Simulation summary

- Mg4Ni3 intermetallic in C2/m, -3% biaxial strain parallel to (001): LDA density of states within about 0.2 eV of the Fermi energy 0.599 states/eV per atom
- Pb3GeSn2 in P3m1: GGA-PBE density of states within about 0.2 eV of the Fermi energy 0.208 states/eV per atom